compound & symmetry & system & method & remark & result \\
\hline
wurtzite indium nitride & - & +3% biaxial strain in the (10-10) plane & PBE+D3 & - & strain-induced change in total energy 17.68 meV atom⁻¹; direction-averaged in-plane stress σ_ip (positive for tension) 6.122 GPa \\
NaCrSe2 & R-3m & -1.5% uniaxial strain along [1-100] & MACE-MPA-0 (machine-learned potential) & - & strain-induced change in total energy 1.254 meV atom⁻¹; σ (uniaxial, tension positive) -1.259 GPa \\
geikielite (MgTiO3) & R-3 & +2% biaxial strain in the (0001) plane & PET-OMAD-S (machine-learned potential) & - & strain-induced change in total energy 9.782 meV atom⁻¹; direction-averaged in-plane stress σ_ip (positive for tension) 7.542 GPa \\
MgCdSn₂O₆ & R3, #146 & +3% biaxial strain in the (0001) plane, other dimensions held & DFT-PBE & - & strain-induced change in total energy 23.88 meV atom⁻¹; direction-averaged in-plane stress σ_ip (positive for tension) 9.809 GPa \\
ordered SnS₀.₂Se₀.₈ & R3̄m, #166 & +0.5% biaxial strain in the (0001) plane & DFT-PBEsol & - & strain-induced change in total energy 0.290 meV atom⁻¹; direction-averaged in-plane stress σ_ip (positive for tension) 0.384 GPa \\
kesterite-type CZTSe & - & +2.4% biaxial strain in the (001) plane & PBEsol+U & - & strain-induced change in total energy 5.357 meV atom⁻¹; direction-averaged in-plane stress σ_ip (positive for tension) 1.570 GPa \\
Cd3Zn2S3Se2 & R3m & -4.5% uniaxial strain along [1-100] & PET-OMAD-S (machine-learned potential) & - & strain-induced change in total energy 8.578 meV atom⁻¹; σ (uniaxial, tension positive) -2.434 GPa \\
SrCaCd₄Bi₄ & P2/m, #10 & +1.5% biaxial strain in the (001) plane & PET-MAD-S 1.6 (machine-learned potential) & - & strain-induced change in total energy 2.946 meV atom⁻¹; direction-averaged in-plane stress σ_ip (positive for tension) 0.970 GPa \\
CuAu-ordered Ga₀.₅Al₀.₅N & P4̄m2, #115 & +2% biaxial strain in the (001) plane & vdW-DF & - & strain-induced change in total energy 6.997 meV atom⁻¹; direction-averaged in-plane stress σ_ip (positive for tension) 4.668 GPa \\
4H-Ag & P63/mmc & +2.4% biaxial strain in the (0001) plane, other dimensions held & GFN1-xTB (tight binding) & - & strain-induced change in total energy 14.89 meV atom⁻¹; direction-averaged in-plane stress σ_ip (positive for tension) 4.896 GPa \\
LaScTa₂O₈ & Cm, #8 & +0.75% biaxial strain in the (001) plane & DFT-PBEsol & - & strain-induced change in total energy 1.108 meV atom⁻¹; direction-averaged in-plane stress σ_ip (positive for tension) 1.768 GPa \\
Cs₂YAsSe & P6̄m2, #187 & +1.6% uniaxial strain along [11-20] & DFT-PBEsol & - & strain-induced change in total energy 0.125 meV atom⁻¹; σ (uniaxial, tension positive) 0.067 GPa \\
B27 iron monoboride & - & +1.2% biaxial strain in the (001) plane & SevenNet-l3i5 (machine-learned potential) & - & strain-induced change in total energy 2.479 meV atom⁻¹; direction-averaged in-plane stress σ_ip (positive for tension) 4.135 GPa \\
β-Y2Si2O7 & C2/m & +1% uniaxial strain along [001], other dimensions held & MACE-MPA-0 (machine-learned potential) & - & strain-induced change in total energy 0.769 meV atom⁻¹; σ (uniaxial, tension positive) 1.823 GPa \\
SnGeTi2O8 & Pmmm & -0.8% uniaxial strain along [001] & MS2 & doubtful: it includes the strain energy of another functional's geometry & strain-induced change in total energy 1.388 meV atom⁻¹ \\
HfSnS₂Se₂ & P2/m, #10 & +3% biaxial strain in the (100) plane & DFT (LDA) & - & strain-induced change in total energy 15.26 meV atom⁻¹; direction-averaged in-plane stress σ_ip (positive for tension) 3.537 GPa \\
Ta3V3B8 & Cm & -3.6% biaxial strain in the (001) plane & MACE-MPA-0 (machine-learned potential) & - & strain-induced change in total energy 51.67 meV atom⁻¹; direction-averaged in-plane stress σ_ip (positive for tension) -24.59 GPa \\
beta-tin & I4₁/amd, #141 & +2% biaxial strain in the (001) plane & PET-MAD-S 1.6 (machine-learned potential) & - & strain-induced change in total energy 6.528 meV atom⁻¹; direction-averaged in-plane stress σ_ip (positive for tension) 1.820 GPa \\
Cd2HgTe3 & I-4m2 & -2.4% biaxial strain in the (001) plane & DFT (r2SCAN) & - & strain-induced change in total energy 5.521 meV atom⁻¹; direction-averaged in-plane stress σ_ip (positive for tension) -1.016 GPa \\
Li2AuSb & F-43m & +2.4% uniaxial strain along [111], other dimensions held & MACE-MPA-0 (machine-learned potential) & - & strain-induced change in total energy 3.197 meV atom⁻¹; σ (uniaxial, tension positive) 2.254 GPa \\
stannite-type Cu₂CdSiTe₄ & - & +2.4% uniaxial strain along [110] & DFT-PBEsol & - & strain-induced change in total energy 2.630 meV atom⁻¹ \\
Sc₃BSn & Pm3̄m, #221 & -1% uniaxial strain along [111] & DFT-PBE & - & strain-induced change in total energy 0.963 meV atom⁻¹; σ (uniaxial, tension positive) -1.479 GPa \\
Mn₆RuPdN₂ & P4/mmm, #123 & -0.75% biaxial strain in the (001) plane & SevenNet-0 (machine-learned potential) & - & strain-induced change in total energy 0.613 meV atom⁻¹; direction-averaged in-plane stress σ_ip (positive for tension) -1.259 GPa \\
zinc blende boron phosphide & - & -4.5% uniaxial strain along [111] & GFN1-xTB (tight binding) & - & strain-induced change in total energy 28.98 meV atom⁻¹; σ (uniaxial, tension positive) -17.55 GPa \\